Calculated properties

| compound | system | method | remark | EA [eV] |
|---|---|---|---|---|
| WSeTe | isolated sheet | TPSS | doubtful | 3.90 |
| ScBiSe2Te | sheet | DFT (r2SCAN) | doubtful | 4.76 |
| MoS2 | sheet, -0.8% uniaxial strain in its plane, at right angles to a shortest lattice vector | DFT (PBE) | - | 4.25 |
| molybdic oxide | isolated sheet | PBE+SOC | - | 6.57 |